Simulation summary

DFT-r2SCAN gives O at the Σ5 (210)[001] symmetric tilt grain boundary in fcc Ir (interstitial, 6.05 solute atoms per nm²) (remark: the solute changed the boundary's structure) a smallest distance between an oxygen atom and any iridium atom of 1.96 Å, a Bader charge of the O solute of -0.89 e and a Δδn (normal expansion, relative to clean GB) of 0.36 Å.